BaBe$_2$N$_2$ in I4/mcm, tetragonal | r2SCAN | c$_V$(298 K) 0.434 J/g·K
Ga$_2$VMoO$_6$ in C2/c, monoclinic | r²SCAN+U | c$_V$(298 K) 0.484 J/g·K
Fe$_3$Ge$_2$O$_8$ in P2$_1$/c, monoclinic | r²SCAN+U | c$_V$(298 K) 0.545 J/g·K
PH$_4$Br in P4/nmm, tetragonal | r²SCAN+rVV10 | c$_V$(298 K) 0.656 J/g·K
AcSI in R$\bar{3}$m, rhombohedral | r²SCAN+rVV10 | c$_V$(298 K) 0.186 J/g·K
MgMn$_2$F$_6$ in R$\bar{3}$, rhombohedral | r²SCAN+U | c$_V$(298 K) 0.771 J/g·K
Ti$_2$(SO$_4$)$_3$ in P$\bar{1}$, triclinic | r²SCAN+U | c$_V$(298 K) 0.698 J/g·K
YAuTe$_2$ in R3m, rhombohedral | r²SCAN+rVV10 | c$_V$(298 K) 0.180 J/g·K